With r2SCAN meta-GGA, we obtain for Ti2SnN [P63/mmc] a formation energy of -1.16 eV/atom.
With r²SCAN+rVV10, we obtain for RbPbTbCl6 [P-31c] a formation energy of -2.19 eV/atom.
Calculations on NiCrV4O12 [P1] with r²SCAN+U yield a formation energy of -2.21 eV/atom.
Calculations on lanthanum ruthenium palladium carbide (La2RuPdC) [P4/mmm] with r2SCAN meta-GGA yield a formation energy of -0.44 eV/atom.
With r2SCAN meta-GGA, we obtain for Y3Ru2Zn9 [Immm] a formation energy of -0.35 eV/atom.
Calculations on DyAuPb [F-43m] with r2SCAN meta-GGA yield a formation energy of -0.83 eV/atom.
With r²SCAN+rVV10, we obtain for intermetallic Ba3Bi4 [Fdd2] a formation energy of -0.97 eV/atom.
With r2SCAN meta-GGA, we obtain for WPt [Amm2] a formation energy of -0.18 eV/atom.
With r2SCAN meta-GGA, we obtain for F6Ga3NaO2 [P-3m1] a formation energy of -2.67 eV/atom.
With r²SCAN+rVV10, we obtain for In3PTe3 [Pmn21] a formation energy of -0.38 eV/atom.
Calculations on intermetallic MnCu6Au2 [C2/m] with r2SCAN meta-GGA yield a formation energy of -0.06 eV/atom.
Calculations on plutonium tantalum oxide (PuTa3O10) [Fddd] with r²SCAN+U yield a formation energy of -3.20 eV/atom.
With r²SCAN+rVV10, we obtain for intermetallic RbPdPbBi [R3m] a formation energy of -0.34 eV/atom.
Calculations on scandium platinum indium germanide (Sc2Pt4InGe) [Amm2] with r2SCAN meta-GGA yield a formation energy of -0.98 eV/atom.
With r2SCAN meta-GGA, we obtain for Sr2Cu2CoO2Se2 [I4/mmm] a formation energy of -1.52 eV/atom.
With r²SCAN+rVV10, we obtain for KRbSSe2V [C2/m] a formation energy of -1.30 eV/atom.
With r2SCAN meta-GGA, we obtain for intermetallic Zr4Ru [I4/m] a formation energy of -0.27 eV/atom.
With r2SCAN meta-GGA, we obtain for intermetallic Y2MgIr4Ga3 [P-4m2] a formation energy of -0.75 eV/atom.
Calculations on Sc3TaCo4 [P4/mmm] with r2SCAN meta-GGA yield a formation energy of -0.29 eV/atom.
With r2SCAN meta-GGA, we obtain for BaAuGa [P63/mmc] a formation energy of -0.66 eV/atom.
With r2SCAN meta-GGA, we obtain for AsC2SZr4 [P-6m2] a formation energy of -1.34 eV/atom.
With r2SCAN meta-GGA, we obtain for Y2Mg3Au9 [C222] a formation energy of -0.68 eV/atom.
Calculations on C18H13BrSe [P-1] with r²SCAN+rVV10 yield a formation energy of 0.04 eV/atom.
Calculations on lanthanum magnesium carbide (La3MgC) [Pm-3m] with r2SCAN meta-GGA yield a formation energy of -0.13 eV/atom.
Calculations on cesium mercury palladium chloride (Cs2HgPdCl6) [I4/mmm] with r²SCAN+rVV10 yield a formation energy of -1.48 eV/atom.
Calculations on zirconium tin sulfide (Zr3Sn2S8) [C2/m] with r²SCAN+rVV10 yield a formation energy of -1.35 eV/atom.
With r2SCAN meta-GGA, we obtain for intermetallic La4PdCu3 [Pmm2] a formation energy of -0.32 eV/atom.
With r2SCAN meta-GGA, we obtain for Hf4AuIn [P4/mmm] a formation energy of -0.33 eV/atom.
With r2SCAN meta-GGA, we obtain for CaIn4Ga2 [P4/nbm] a formation energy of -0.27 eV/atom.
Calculations on TiSbS2 [C2/c] with r2SCAN meta-GGA yield a formation energy of -1.03 eV/atom.
Calculations on rubidium sodium thallium iodide (Rb2Na3TlI6) [C2/m] with r²SCAN+rVV10 yield a formation energy of -1.41 eV/atom.
With r2SCAN meta-GGA, we obtain for BaGaO8P2 [P-3] a formation energy of -2.46 eV/atom.